First-principles data

compound & symmetry & case & functional & remark & energy relative to the ordered Imm2 structure [meV atom⁻¹] \\
\hline
strontium lead ruthenium oxide SrPbRu$_2$O$_6$ & Pmma & Pmma ordering, 33% unlike pairs & MACE-MPA-0 (machine-learned potential) & - & -10.44 \\
Ga2AlAs3 & Cm & - & r²SCAN & doubtful: it includes the strain energy of another functional's geometry & -0.312 \\
In$_3$AsSb$_2$ & Cm & P1 ordering, 50% unlike pairs & HSEsol & doubtful: it includes the strain energy of another functional's geometry & 2.407 \\
Ga2AlP3 & Cm & - & SevenNet-0 (machine-learned potential) & - & 0.030 \\
cadmium zinc selenide CdZn$_2$Se$_3$ & Cc & - & Stillinger-Weber (force field) & - & -0.708 \\
B$_3$As$_2$Sb & Imm2 & Cm ordered phase & PET-MAD-S 1.6 (machine-learned potential) & - & -0.001 \\
magnesium aluminum zirconium oxide MgAl$_2$ZrO$_6$ & Pmma & Pmma ordering, 67% unlike pairs & GGA-PBE & doubtful: it includes the strain energy of another functional's geometry & -0.134 \\
Ga3P2As & Cc & - & r²SCAN & doubtful: it includes the strain energy of another functional's geometry & -0.385 \\
SbNbCl$_4$I$_4$ & Cmmm & - & rev-vdW-DF2 & doubtful: the cells may differ in a second way, such as a distortion that only some of them made, so their differences needn't come from the stated change & 0.390 \\
hafnium niobium nitride HfNb$_3$N$_4$ & Pmm2 & - & revPBE & doubtful: it includes the strain energy of another functional's geometry & 0.984 \\
MgZn2S3 & Cm & Cm order & LDA & - & 4.340 \\
BST 50/50 & Amm2 & - & PET-OMat-S (machine-learned potential) & - & -6.095 \\
Ga2AlN3 & Cm & - & PBE+D3(BJ) & doubtful: it includes the strain energy of another functional's geometry & 3.058 \\
Hg$_3$S$_2$Se & Cc & - & r²SCAN & doubtful: it includes the strain energy of another functional's geometry & -0.260 \\
titanium molybdenum nitride Ti$_3$MoN$_2$ & C222 & - & r²SCAN & doubtful: it includes the strain energy of another functional's geometry & 7.219 \\
aluminum scandium indium nitride AlScInN$_3$ & C2/m & C2 ordering, 57% unlike pairs & vdW-DF-C09 & doubtful: it includes the strain energy of another functional's geometry & -15.45 \\
lead cadmium sulfide PbCd$_2$S$_3$ & P1 & - & GGA-PBE & doubtful: the cells may differ in a second way, such as a distortion that only some of them made, so their differences needn't come from the stated change & 10.15 \\
tantalum niobium nitride Ta$_3$NbN$_4$ & Pmm2 & - & SCAN & doubtful: it includes the strain energy of another functional's geometry & 0.449 \\
titanium niobium vanadium nitride TiNbVN$_3$ & C2/m & - & GGA-PBEsol & doubtful: it includes the strain energy of another functional's geometry & -6.981 \\
aluminum gallium phosphide Al$_2$GaP$_3$ & Cc & - & HSE & doubtful: it includes the strain energy of another functional's geometry & -0.021 \\
GaScAl2O6 & Pmma & Pmma order with 33% unlike pairs & HSEsol & doubtful: it includes the strain energy of another functional's geometry & -2.732 \\
cadmium zinc telluride Cd$_2$ZnTe$_3$ & Cc & - & bond-order (force field) & - & 0.533 \\
SnGe$_2$SiO$_8$ & Pmmm & - & GGA-PBEsol & - & 9.270 \\
indium gallium aluminum nitride In$_2$Ga$_2$AlN$_5$ & I$\bar{4}$m2 & - & PBE+D3 & doubtful: it includes the strain energy of another functional's geometry & 2.551 \\
MgZn2O3 & Cc & - & SevenNet-l3i5 (machine-learned potential) & - & 0.062 \\
Ga$_3$AsSb$_2$ & Cm & Cm ordered phase & r²SCAN & doubtful: it includes the strain energy of another functional's geometry & 0.081 \\
yttrium scandium aluminum nitride YScAlN$_3$ & C2/m & - & LAK & doubtful: it includes the strain energy of another functional's geometry & -2.257 \\
Sn$_2$SiGeO$_8$ & Pmmm & - & PBEsol+D3 & doubtful: it includes the strain energy of another functional's geometry & 17.49 \\
barium strontium zirconium oxide BaSrZr$_2$O$_6$ & P4/mmm & P4/mmm ordering, 67% unlike pairs & rigid-ion Morse (force field) & doubtful: the cells may differ in a second way, such as a distortion that only some of them made, so their differences needn't come from the stated change & -0.547 \\
ScInGaN3 & C2/m & - & PBEsol0 & doubtful: it includes the strain energy of another functional's geometry & -8.160 \\
copper germanium selenide & Cc & - & GGA-PBEsol & - & 1.560 \\
SnSr$_6$GeO$_2$ & Pmma & Pmma ordering, 33% unlike pairs & optB88-vdW & doubtful: it includes the strain energy of another functional's geometry & -1.285 \\